Crystal, Space group, System, Theory, Energy of Mn²⁺'s emission from r2SCAN+U [eV]
Lu2Mg2Ga2HfGeO12, Ibca, ion: Mn2+, "r2SCAN+U, scaled to measurement", 2.02
Ca8Hf3GeO16, P21/m, ion: Mn2+, "r2SCAN+U, scaled to measurement", 1.78
SrMgB2O5, P21, -, "r2SCAN+U, scaled to measurement", 1.88
Ca2Mg2ThGe3O12, I-42d, -, "r2SCAN+U, scaled to measurement", 1.78
SrLaZnTaO6, Pc, -, "r2SCAN+U, scaled to measurement", 1.64
MgP2O6, C2/c, -, "r2SCAN+U, scaled to measurement", 2.06
CaSi2O5, P-1, -, "r2SCAN+U, scaled to measurement", 2.27
SrTa4O11, P6322, -, "r2SCAN+U, scaled to measurement", 2.08